Calculated properties

With transition-state theory with Eckart tunneling on r2SCAN-D4//ωB97X-D3(BJ), we obtain for the gas-phase protolysis SiI2(CH3)2 + HI → SiI3CH3 + CH4 (remark: the same calculation in ωB97M-V missed its lab check on rates) a log10 k_HPL at 100 °C (k in cm³/molecule/s) of -38.3, a log10 k_HPL at 200 °C (k in cm³/molecule/s) of -33.1, a log10 k_HPL at 300 °C (k in cm³/molecule/s) of -29.7 and a log10 k_HPL at 400 °C (k in cm³/molecule/s) of -27.3.